silicon, N interstitial defect (N_i), most favourable atomic arrangement for each defect charge by DD-r²SCAN -> minimum eigenvalue of the elastic dipole tensor P(q = -1), electron chemical potential at the VBM (positive for a defect that expands the host) 0.4 eV, intermediate principal double-force moment of the defect (elastic dipole, positive = expansive), charge -1, Fermi level at the top of the valence band 0.6 eV, largest elastic dipole eigenvalue at charge -1, Fermi energy at the valence-band maximum (positive if the lattice expands) 18.3 eV
amorphous Ga-Zn-O with Ga:Zn = 1:2, O atom (bonded to 4 Zn; 3.24 Å from the defect) at an O vacancy (charge 0; the missing O was bonded to 1 Ga and 3 Zn; nearest metals Zn at 1.5 Å, Ga at 1.7 Å, Zn at 2.0 Å, Zn at 3.1 Å and Zn at 3.2 Å) by LAK on r²SCAN geometries (remark: such values missed their lab check; a learned potential made the glass) -> ¹⁷O quadrupole coupling constant (C_Q) 1.73 MHz
gaseous SnH3Br by PBE0-D3(BJ) -> distance from the central Sn to the ligand H atom 1.702 Å, distance from the central Sn to the ligand Br atom 2.482 Å, intrinsic atomic orbital charge on the central Sn 0.74 e, Bader charge of the central Sn atom 1.50 e
a free-standing (101) film of 8 cation layers cut from polar orthorhombic (Pca21) HfO2, polar axis c, with 1 × (O replaced by NH) on each face per 36 Å² cell by r²SCAN+rVV10 (remark: not checked against measurements; it may have no barrier to the lower form; sensitive to the arrangement of H; only metastable; the k-mesh can miss a band edge) -> electron affinity χ of the positively poled surface, referenced to the bulk conduction band minimum 0.43 eV, bulk-based EA of the negatively polarized surface 2.29 eV
amorphous In-Ga-O with In:Ga = 3:1, O atom (bonded to 3 In and 1 Ga at 1.82 to 2.48 Å), melt-quench model no. 4, without defects by HSE06 on r²SCAN geometries (remark: such values missed their lab check; a learned potential made the glass) -> ¹⁷O quadrupole coupling constant (C_Q) -3.59 MHz
CH3NC adsorbed on Mo/N-terminated β-Mo2N(001) by optB88-vdW//rev-vdW-DF2 (remark: the same calculation in rev-vdW-DF2 missed its lab check) -> formation energy w.r.t. CH4(g) + NH3(g) + H2(g) 1.52 eV
the reaction Ti(N(CH3)2)2(NH)* → Ti(HN(CH3)2)(N(CH3)2)N* on N/Ti-terminated TiN(100) by rev-vdW-DF2 (remark: this method puts whole depositions too far uphill) -> reaction energy with each species adsorbed separately 0.95 eV
pristine Ru(0001), reaction Hf(NMe2)4 → Hf(NMe2)3* + NMe2* (Hf(NMe2)4 = tetrakis(dimethylamido)hafnium) at a full inhibitor layer of 1-hexyne (bound by BuCCH → C6H9* + ½ H2; 6.3 per nm²), 1.57 nm² supercell, gas pressure 10 Pa by transition-state theory on r²SCAN+rVV10 (remark: not checked against measurements; a structure isn't fully relaxed; a surface atom is drawn up, over an unknown barrier; from a constrained structure, not a true saddle; the final products' energy is unknown; with estimated vibrations) -> log10 of the net rate per site in s⁻¹ at 150 °C, ignoring competing reactions -98.9, log10 of the net rate per site in s⁻¹ at 250 °C, ignoring competing reactions -81.3, log10 of the net rate per site in s⁻¹ at 350 °C, ignoring competing reactions -69.3
gaseous AlMe(AsH3), name: (arsine)(methyl)aluminium by PBE0-D3(BJ)//ωB97X-D3(BJ) (remark: not checked against measurements; more diffuse functions might bind the anion more; the ion is at best metastable) -> adiabatic electron affinity (AEA) 0.29 eV, anion VDE 0.44 eV
Al-doped polar orthorhombic ZrO2 (Pca2₁) with Al on 6.25% of cation sites and charge-compensating vacancies on 1.56% of O sites, in-plane cell vectors of the polar phase's (111) plane scaled by +2% biaxial strain, own orientation of lowest energy, one special quasi-random Zr30Al2O63 cell by DFT-LDA (remark: not checked against measurements; the best-oriented polar phase is strongly distorted) -> smallest of the three pseudocubic lattice parameters 5.030 Å, middle pseudocubic lattice parameter 5.036 Å, length of the longest pseudocubic cell edge 5.236 Å
Al/Co-terminated CoAl(110) with adsorbed BO by rev-vdW-DF2 -> net charge of the adsorbed species by Bader analysis -0.67 e, ΔΦ_ads at an area of 0.91 nm² per adsorbate 0.40 eV, highest-frequency harmonic mode of the adsorbate 1560 1/cm
a-Al2O3 with an OH site density of 7.2 sites/nm², reaction O-[C4H11Si]* + MoCl5 → O-MoCl4* + [C4H11Si]Cl at a full inhibitor layer of butylsilane (bound by SiH3(nBu) + H* → SiC4H11* + H2; 2.7 per nm²), cell footprint 1.11 nm² by HSE06-D3(BJ)//r²SCAN+rVV10 (remark: not checked against measurements; an unconfirmed saddle; one patch of a glass that a learned potential made; the slab has a lower form) -> saddle-point energy relative to the isolated reactants -0.69 eV, ΔE‡ (from the adsorbed state) 0.58 eV
F_i in a-In-Ga-Zn-O (In:Ga:Zn = 5:1:6), average over sites, Fermi energy at the conduction band bottom, with respect to ½F2 by HSE06 hybrid DFT (remark: a learned potential made the glass; not checked against measurements) -> formation energy of the defect in the -1 charge state -2.93 eV
a single Al adatom on Al(111) with Zn in a quarter of its top layer by RPBE (remark: not checked against measurements; a lower route may have been missed; the added element's arrangement is assumed) -> lowest hopping diffusion barrier 0.164 eV, surface exchange barrier 0.213 eV
two-atom system of uncharged Se and Pb in free space, head-on approach along the lowest potential curve found, at the stated c.m. energy by scalar-relativistic r²SCAN (remark: not checked against measurements) -> minimum interatomic separation R_min in a collision at 300 eV 0.953 Å, minimum interatomic separation R_min in a collision at 1000 eV 0.707 Å, minimum interatomic separation R_min in a collision at 3000 eV 0.516 Å
O-vacancy defect in amorphous InGaZnO4, independent structural model 6 with 168 atoms by HISS + transition-state theory with r²SCAN prefactors (remark: a learned potential made the glass; not checked against measurements; the highest saddle's energy is only estimated) -> log D (base 10, D in cm²/s) at 100 °C with E_F pinned at the CBM and trapping in the 0 charge state -22.0, log D (base 10, D in cm²/s) at 200 °C with E_F pinned at the CBM and trapping in the 0 charge state -17.8, log D (base 10, D in cm²/s) at 300 °C with E_F pinned at the CBM and trapping in the 0 charge state -15.0, log D (base 10, D in cm²/s) at 400 °C with E_F pinned at the CBM and trapping in the 0 charge state -13.1